Calculated properties

DFT-r2SCAN gives Cs2MgI2Cl2 (I4/mmm) (remark: doubtful) a hole mass (harmonic mean over directions) of 1.116 m_e.